Calculated properties

[RPBE + Boltzmann transport] Nb5B6 in Cmmm, with lattice parameters ordered a < b (remark: the same calculation in r2SCAN missed its lab check): electron-phonon resistivity at 373 K along [100] = 15.7 uOhm cm, electron-phonon resistivity at 373 K along [010] = 17.5 uOhm cm, c-axis phonon-limited resistivity at 373 K = 19.9 uOhm cm, average electrical resistivity over crystal directions at 373 K, phonon scattering only = 17.5 uOhm cm